Computed values

- monoclinic HfO2, Ti_Hf-Lu_Hf, q = +2, S = 3/2, approximately C1 symmetry: HSE06 net spin on all the Hf atoms -0.08 electrons, net spin on all the Lu atoms -0.01 electrons, net spin on all the O atoms 3.14 electrons, net spin on all the Ti atoms -0.06 electrons